Relaxed structures from a DFT study of Ag on Si's site at the 90° Shockley partial in Si (Fd-3m)

They can include metastable forms and reference structures, such as a clean host or a free molecule. Learned potentials proposed many of the starting structures, and made any amorphous part.

The defect in the dipole's cell (AgSi575, charge +1), relaxed in r2SCAN:
576
Lattice="18.8602 -18.9094 0.0129 21.0645 18.9094 -0.0214 0 0 15.3992" pbc="T T T"
Si 19.639 -16.151 0.035
Si 21.829 -15.352 0.029
Si 15.068 -12.992 0.028
Si 21.734 -12.996 0.017
Si 17.292 -12.202 0.025
Si 23.92 -12.171 0.009
Si 10.553 -9.859 0.024
Si 17.259 -9.835 0.016
Si 19.485 -9.054 0.009
Si 12.788 -9.047 0.005
Si 19.514 -6.692 0.004
Si 8.258 -5.884 0.017
Si 15.071 -5.891 0.005
Si 34.749 -3.569 0.047
Si 8.183 -3.51 0.005
Si 15.17 -3.524 0.001
Si 30.484 -2.867 0.017
Si 3.673 -2.76 0.032
Si 17.751 -0.402 0.004
Si 34.005 2.735 0.041
Si 7.342 2.79 0.005
Si 20.271 2.751 -0.005
Si 13.75 2.898 0.01
Si 22.524 3.541 -0.006
Si 15.958 3.612 -0.002
Si 36.227 3.551 0.023
Si 29.387 5.797 0.036
Si 16.018 5.949 0.001
Si 22.625 5.901 -0.003
Si 31.62 6.649 0.015
Si 18.228 6.718 -0.004
Si 24.871 6.671 0.002
Si 24.897 9.04 0.004
Si 18.245 9.065 0.004
Si 13.841 9.839 0.012
Si 27.133 9.82 0.019
Si 20.455 9.853 -0.001
Si 13.808 12.181 0.038
Si 20.415 12.209 0.006
Si 27.104 12.198 0.009
Si 15.991 12.989 0.018
Si 22.626 12.994 0.004
Si 22.527 15.353 0.01
Si 18.065 16.151 0.027
Si 3.343 -0.401 0.096
Si 36.568 -0.406 0.075
Si 1.076 0.396 0.055
Si 7.63 0.427 0.079
Si 34.285 0.367 0.102
Si 29.392 3.38 0.067
Si 13.353 0.616 0.257
Ag 29.838 -0.444 0.354
Si 11.139 0.618 1.254
Si 11.719 -3.422 1.808
Si 27.748 -0.585 1.808
Si 23.357 0.385 1.837
Si 10.582 2.869 1.758
Si 18.421 -12.987 1.948
Si 25.024 -12.961 1.922
Si 20.629 -12.202 1.941
Si 13.907 -9.834 1.939
Si 20.59 -9.848 1.932
Si 27.184 -9.819 1.896
Si 22.797 -9.057 1.928
Si 29.403 -9.095 1.913
Si 16.144 -9.046 1.944
Si 29.386 -6.77 1.911
Si 16.172 -6.672 1.941
Si 22.817 -6.711 1.92
Si 9.435 -6.635 1.936
Si 18.418 -5.899 1.932
Si 25.031 -5.947 1.907
Si 11.687 -5.822 1.873
Si 25.105 -3.606 1.9
Si 18.522 -3.536 1.931
Si 27.321 -2.883 1.91
Si 14.057 -2.697 1.905
Si 20.776 -2.748 1.914
Si 21.072 -0.4 1.897
Si 16.753 0.406 1.95
Si 23.643 2.735 1.902
Si 4.076 2.76 1.943
Si 16.973 2.761 1.926
Si 25.94 3.479 1.898
Si 6.229 3.606 1.908
Si 19.201 3.551 1.921
Si 12.716 3.733 1.914
Si 19.301 5.907 1.921
Si 26.003 5.858 1.913
Si 32.76 5.87 1.946
Si 12.737 6.041 1.921
Si 14.949 6.749 1.923
Si 21.526 6.698 1.92
Si 8.343 6.766 1.856
Si 28.275 9.018 1.941
Si 14.948 9.081 1.932
Si 21.556 9.058 1.925
Si 23.782 9.843 1.926
Si 17.148 9.861 1.926
Si 17.105 12.207 1.933
Si 23.753 12.208 1.931
Si 19.3 12.996 1.93
Si 25.977 13.005 1.933
Si 19.195 15.348 1.935
Si 21.385 16.145 1.932
Si 21.069 18.504 1.945
Si 16.323 -16.137 1.967
Si 18.526 -15.343 1.96
Si 13.929 -12.217 1.956
Si 9.434 -9.04 1.951
Si 31.553 -5.936 1.961
Si 31.492 -3.566 2.011
Si 4.829 -3.537 1.959
Si 33.656 -2.768 1.983
Si 7.053 -2.707 1.963
Si 33.125 -0.451 2.034
Si 14.534 -0.369 2.003
Si 4.474 0.412 2.015
Si 37.696 0.412 1.95
Si 30.571 2.638 2.036
Si 32.827 3.484 1.969
Si 28.266 6.613 1.96
Si 6.789 -0.341 2.114
Si 30.75 0.285 2.512
Si 11.234 -0.339 3.463
Si 26.671 0.348 3.684
Si 9.471 3.682 3.693
Si 26.088 -9.075 3.831
Si 26.089 -6.749 3.836
Si 12.793 -6.623 3.83
Si 28.306 -6.049 3.843
Si 21.749 -5.901 3.844
Si 28.323 -3.745 3.841
Si 21.855 -3.545 3.835
Si 24.088 -2.762 3.821
Si 10.657 -2.646 3.756
Si 24.4 -0.416 3.758
Si 20.009 0.4 3.849
Si 34.373 0.402 3.842
Si 27.049 2.686 3.836
Si 13.69 2.786 3.82
Si 20.283 2.752 3.839
Si 22.538 3.538 3.826
Si 15.906 3.56 3.845
Si 15.995 5.914 3.845
Si 22.636 5.903 3.836
Si 9.452 6.008 3.758
Si 18.21 6.696 3.843
Si 24.885 6.676 3.833
Si 11.645 6.775 3.841
Si 18.235 9.048 3.845
Si 11.636 9.096 3.844
Si 24.914 9.054 3.844
Si 20.444 9.842 3.849
Si 13.842 9.855 3.846
Si 19.648 -16.145 3.886
Si 21.834 -15.343 3.88
Si 15.086 -12.983 3.879
Si 21.734 -12.993 3.867
Si 17.306 -12.197 3.875
Si 23.927 -12.197 3.857
Si 10.552 -9.857 3.876
Si 23.888 -9.855 3.85
Si 17.271 -9.834 3.865
Si 19.494 -9.052 3.858
Si 12.781 -9.021 3.857
Si 19.524 -6.692 3.852
Si 15.056 -5.862 3.864
Si 8.321 -5.803 3.87
Si 34.78 -3.573 3.885
Si 15.129 -3.486 3.866
Si 8.307 -3.388 3.86
Si 3.649 -2.768 3.875
Si 17.423 -2.736 3.856
Si 3.327 -0.407 3.885
Si 17.733 -0.387 3.908
Si 36.634 -0.401 3.86
Si 1.092 0.405 3.87
Si 13.434 0.429 3.895
Si 34.036 2.756 3.886
Si 7.297 2.892 3.859
Si 36.249 3.565 3.873
Si 29.387 5.795 3.903
Si 31.622 6.652 3.875
Si 27.154 9.854 3.855
Si 13.816 12.194 3.862
Si 20.408 12.198 3.853
Si 27.146 12.248 3.852
Si 16.003 12.988 3.857
Si 22.616 12.985 3.853
Si 22.512 15.342 3.854
Si 18.091 16.153 3.858
Si 30.449 -2.865 4.01
Si 29.39 3.375 3.956
Si 7.7 0.601 4.13
Si 30.004 -0.616 4.606
Si 9.906 0.606 5.127
Si 27.747 -0.599 5.504
Si 10.448 2.85 5.626
Si 11.708 -3.429 5.742
Si 27.312 -2.883 5.741
Si 23.356 0.395 5.705
Si 25.906 3.509 5.744
Si 12.662 3.585 5.747
Si 8.357 6.743 5.709
Si 16.321 -16.141 5.823
Si 18.525 -15.348 5.816
Si 18.423 -12.989 5.803
Si 25.023 -12.948 5.795
Si 13.95 -12.194 5.802
Si 20.63 -12.203 5.795
Si 13.919 -9.82 5.781
Si 20.591 -9.847 5.786
Si 27.194 -9.834 5.75
Si 22.799 -9.056 5.774
Si 29.399 -9.071 5.782
Si 9.43 -9.041 5.799
Si 16.154 -9.039 5.787
Si 29.399 -6.751 5.786
Si 16.181 -6.673 5.778
Si 22.819 -6.709 5.771
Si 9.431 -6.641 5.794
Si 31.6 -5.997 5.824
Si 18.426 -5.899 5.775
Si 25.031 -5.938 5.759
Si 11.679 -5.826 5.768
Si 4.813 -3.555 5.791
Si 25.099 -3.6 5.754
Si 18.534 -3.54 5.767
Si 33.708 -2.78 5.813
Si 7.023 -2.71 5.778
Si 14.017 -2.69 5.814
Si 20.785 -2.746 5.758
Si 21.099 -0.399 5.751
Si 33.475 -0.41 5.815
Si 4.311 0.405 5.838
Si 16.597 0.414 5.832
Si 37.73 0.41 5.78
Si 23.626 2.747 5.751
Si 4.079 2.77 5.793
Si 16.961 2.757 5.772
Si 19.197 3.544 5.761
Si 32.876 3.527 5.824
Si 6.237 3.626 5.804
Si 12.706 5.931 5.75
Si 19.299 5.904 5.765
Si 25.988 5.879 5.762
Si 32.794 5.897 5.798
Si 28.244 6.648 5.795
Si 14.914 6.711 5.764
Si 21.528 6.689 5.762
Si 21.556 9.05 5.77
Si 28.265 9.039 5.782
Si 14.93 9.057 5.77
Si 17.14 9.831 5.767
Si 23.782 9.831 5.77
Si 17.109 12.175 5.768
Si 23.748 12.197 5.774
Si 19.3 12.99 5.778
Si 25.97 12.989 5.776
Si 19.205 15.346 5.782
Si 21.396 16.146 5.783
Si 21.12 18.512 5.786
Si 31.584 -3.676 5.872
Si 6.522 -0.375 5.891
Si 14.273 -0.33 5.939
Si 30.662 2.671 5.905
Si 31.298 0.377 6.243
Si 9.809 -0.373 7.315
Si 26.764 0.34 7.492
Si 10.404 -2.681 7.601
Si 24.451 -0.41 7.603
Si 9.466 3.671 7.586
Si 9.443 5.993 7.635
Si 19.648 -16.148 7.742
Si 21.835 -15.348 7.732
Si 15.078 -12.988 7.732
Si 21.741 -12.991 7.72
Si 17.298 -12.196 7.728
Si 23.925 -12.163 7.711
Si 10.55 -9.857 7.727
Si 17.264 -9.831 7.717
Si 23.898 -9.822 7.702
Si 12.786 -9.045 7.706
Si 19.489 -9.048 7.71
Si 26.105 -9.043 7.673
Si 12.814 -6.66 7.679
Si 19.517 -6.688 7.704
Si 26.125 -6.703 7.682
Si 8.255 -5.883 7.717
Si 15.07 -5.889 7.705
Si 21.744 -5.9 7.694
Si 28.336 -5.937 7.699
Si 28.386 -3.592 7.702
Si 34.81 -3.631 7.705
Si 8.179 -3.51 7.707
Si 15.169 -3.523 7.699
Si 21.85 -3.541 7.688
Si 3.673 -2.762 7.733
Si 24.084 -2.751 7.672
Si 17.443 -2.748 7.692
Si 17.756 -0.4 7.693
Si 36.737 -0.408 7.725
Si 20.001 0.402 7.661
Si 34.534 0.377 7.717
Si 27.033 2.695 7.65
Si 7.34 2.787 7.705
Si 20.272 2.753 7.687
Si 13.751 2.897 7.707
Si 29.338 3.442 7.738
Si 22.525 3.54 7.679
Si 15.959 3.616 7.693
Si 36.236 3.557 7.734
Si 29.367 5.835 7.718
Si 22.625 5.9 7.69
Si 16.017 5.954 7.692
Si 11.648 6.734 7.672
Si 18.229 6.718 7.692
Si 24.871 6.669 7.691
Si 31.613 6.653 7.715
Si 24.895 9.038 7.699
Si 11.645 9.055 7.675
Si 18.246 9.065 7.697
Si 13.85 9.821 7.707
Si 20.456 9.849 7.697
Si 27.131 9.818 7.712
Si 13.83 12.15 7.733
Si 20.417 12.205 7.703
Si 27.101 12.198 7.706
Si 16.02 12.943 7.695
Si 22.628 12.991 7.703
Si 22.528 15.35 7.709
Si 18.106 16.136 7.712
Si 30.597 -2.856 7.826
Si 3.349 -0.402 7.805
Si 1.089 0.398 7.771
Si 7.622 0.424 7.782
Si 34.029 2.714 7.751
Si 13.355 0.615 7.956
Si 31.163 -0.628 8.377
Si 11.141 0.615 8.952
Si 11.719 -3.421 9.508
Si 33.33 -0.611 9.453
Si 27.584 -0.434 9.524
Si 23.315 0.393 9.529
Si 10.584 2.866 9.457
Si 25.023 -12.965 9.621
Si 20.63 -12.199 9.642
Si 13.892 -9.858 9.638
Si 20.594 -9.843 9.632
Si 27.184 -9.829 9.593
Si 16.132 -9.059 9.643
Si 29.401 -9.108 9.607
Si 22.802 -9.046 9.626
Si 29.396 -6.791 9.605
Si 16.164 -6.682 9.64
Si 22.826 -6.696 9.618
Si 9.433 -6.634 9.637
Si 18.41 -5.904 9.63
Si 25.04 -5.915 9.603
Si 11.685 -5.82 9.574
Si 25.128 -3.564 9.598
Si 18.514 -3.539 9.627
Si 33.747 -2.903 9.648
Si 27.341 -2.792 9.615
Si 14.058 -2.695 9.604
Si 20.764 -2.748 9.608
Si 21.048 -0.397 9.59
Si 16.762 0.409 9.645
Si 23.623 2.741 9.6
Si 4.076 2.756 9.647
Si 16.977 2.765 9.623
Si 25.914 3.491 9.595
Si 6.227 3.602 9.61
Si 19.206 3.552 9.62
Si 12.718 3.728 9.613
Si 32.722 5.803 9.636
Si 19.301 5.909 9.621
Si 25.991 5.867 9.612
Si 12.74 6.034 9.618
Si 14.953 6.742 9.624
Si 21.53 6.695 9.62
Si 8.341 6.759 9.555
Si 28.267 9.026 9.641
Si 14.955 9.07 9.632
Si 21.555 9.056 9.626
Si 23.783 9.838 9.627
Si 17.154 9.85 9.627
Si 17.116 12.192 9.633
Si 23.75 12.205 9.633
Si 19.307 12.989 9.632
Si 25.975 13 9.635
Si 19.205 15.339 9.638
Si 21.391 16.142 9.636
Si 16.327 -16.145 9.672
Si 18.527 -15.345 9.665
Si 18.423 -12.988 9.65
Si 13.898 -12.251 9.652
Si 9.43 -9.039 9.651
Si 31.59 -6.034 9.69
Si 31.58 -3.717 9.738
Si 4.825 -3.541 9.663
Si 7.049 -2.709 9.666
Si 14.54 -0.368 9.701
Si 4.465 0.408 9.729
Si 37.704 0.404 9.679
Si 30.382 2.655 9.719
Si 32.734 3.388 9.653
Si 28.252 6.626 9.658
Si 21.075 18.5 9.666
Si 6.782 -0.343 9.821
Si 29.769 0.356 9.921
Si 11.24 -0.34 11.162
Si 26.494 0.372 11.42
Si 9.472 3.677 11.392
Si 23.883 -9.86 11.546
Si 26.082 -9.082 11.523
Si 26.078 -6.757 11.525
Si 19.513 -6.702 11.548
Si 12.791 -6.629 11.529
Si 28.292 -6.061 11.518
Si 21.736 -5.908 11.54
Si 28.312 -3.757 11.512
Si 21.834 -3.552 11.528
Si 24.056 -2.762 11.512
Si 10.658 -2.646 11.456
Si 24.285 -0.409 11.487
Si 36.538 -0.419 11.545
Si 34.221 0.328 11.482
Si 13.693 2.786 11.521
Si 20.283 2.752 11.545
Si 22.538 3.537 11.536
Si 15.91 3.559 11.547
Si 15.998 5.913 11.55
Si 22.636 5.902 11.542
Si 9.452 6.002 11.456
Si 18.212 6.698 11.548
Si 24.885 6.674 11.544
Si 11.645 6.764 11.539
Si 11.639 9.083 11.537
Si 24.913 9.052 11.549
Si 19.643 -16.15 11.59
Si 21.83 -15.348 11.582
Si 15.061 -13.013 11.572
Si 21.731 -12.998 11.567
Si 17.285 -12.215 11.571
Si 23.923 -12.202 11.555
Si 10.546 -9.87 11.571
Si 17.258 -9.85 11.562
Si 19.483 -9.062 11.556
Si 12.774 -9.03 11.554
Si 15.052 -5.867 11.562
Si 8.32 -5.804 11.571
Si 34.809 -3.615 11.599
Si 15.127 -3.488 11.565
Si 8.307 -3.388 11.561
Si 30.445 -2.896 11.634
Si 3.644 -2.771 11.582
Si 17.421 -2.737 11.556
Si 3.311 -0.411 11.602
Si 17.732 -0.387 11.611
Si 1.067 0.397 11.601
Si 13.44 0.428 11.595
Si 20.008 0.4 11.557
Si 26.983 2.695 11.553
Si 33.981 2.698 11.556
Si 7.298 2.888 11.559
Si 36.205 3.53 11.56
Si 29.357 5.814 11.614
Si 31.605 6.632 11.565
Si 18.233 9.052 11.555
Si 13.854 9.813 11.565
Si 20.444 9.841 11.554
Si 27.153 9.85 11.562
Si 13.837 12.138 11.588
Si 20.405 12.198 11.562
Si 27.145 12.245 11.556
Si 16.015 12.955 11.568
Si 22.614 12.984 11.559
Si 22.505 15.341 11.564
Si 18.098 16.147 11.563
Si 29.313 3.412 11.668
Si 7.704 0.599 11.831
Si 29.871 -0.643 12.051
Si 9.911 0.606 12.826
Si 27.691 -0.639 13.133
Si 10.45 2.851 13.326
Si 27.188 -9.839 13.443
Si 25.01 -5.957 13.446
Si 25.061 -3.622 13.436
Si 11.709 -3.431 13.44
Si 27.265 -2.917 13.403
Si 12.664 3.586 13.447
Si 8.356 6.739 13.405
Si 16.291 -16.156 13.512
Si 18.503 -15.362 13.51
Si 18.408 -13.002 13.499
Si 25.021 -12.951 13.493
Si 13.928 -12.222 13.495
Si 20.618 -12.214 13.492
Si 20.58 -9.858 13.483
Si 13.906 -9.839 13.477
Si 16.143 -9.053 13.484
Si 22.788 -9.069 13.47
Si 29.398 -9.085 13.47
Si 9.43 -9.047 13.497
Si 29.386 -6.763 13.462
Si 16.174 -6.683 13.476
Si 22.802 -6.723 13.465
Si 9.432 -6.645 13.492
Si 31.584 -6.009 13.514
Si 18.419 -5.907 13.473
Si 11.68 -5.829 13.466
Si 31.545 -3.672 13.527
Si 4.814 -3.556 13.493
Si 18.527 -3.546 13.468
Si 20.778 -2.752 13.461
Si 33.685 -2.802 13.501
Si 7.024 -2.71 13.479
Si 14.019 -2.691 13.514
Si 33.346 -0.455 13.52
Si 21.077 -0.404 13.478
Si 4.316 0.404 13.539
Si 16.599 0.412 13.536
Si 23.324 0.397 13.451
Si 37.602 0.384 13.503
Si 23.62 2.746 13.473
Si 4.079 2.769 13.492
Si 16.962 2.756 13.476
Si 19.198 3.543 13.467
Si 25.902 3.506 13.482
Si 32.834 3.474 13.502
Si 6.237 3.624 13.503
Si 12.707 5.932 13.453
Si 19.3 5.903 13.47
Si 25.986 5.877 13.481
Si 32.764 5.861 13.487
Si 28.243 6.642 13.521
Si 14.918 6.702 13.475
Si 21.529 6.688 13.468
Si 14.934 9.045 13.49
Si 21.556 9.05 13.474
Si 28.264 9.035 13.495
Si 17.137 9.838 13.484
Si 23.782 9.83 13.475
Si 17.1 12.187 13.498
Si 23.748 12.196 13.477
Si 19.292 12.997 13.487
Si 25.97 12.989 13.479
Si 19.188 15.355 13.5
Si 21.382 16.148 13.494
Si 21.041 18.506 13.503
Si 6.526 -0.375 13.592
Si 14.274 -0.33 13.641
Si 30.602 2.609 13.568
Si 31.123 0.244 13.746
Si 9.814 -0.373 15.012
Si 26.837 0.29 15.206
Si 10.407 -2.681 15.299
Si 24.48 -0.435 15.315
Si 9.467 3.675 15.285
Si 9.442 5.999 15.334
Si 23.887 -9.832 15.399
Si 26.096 -9.062 15.369
Si 12.815 -6.661 15.377
Si 26.095 -6.727 15.372
Si 28.313 -6.001 15.381
Si 21.742 -5.908 15.394
Si 28.317 -3.665 15.357
Si 21.845 -3.548 15.388
Si 17.445 -2.751 15.395
Si 24.083 -2.771 15.371
Si 19.994 0.401 15.382
Si 27.071 2.661 15.369
Si 11.647 6.741 15.372
Si 11.64 9.066 15.376
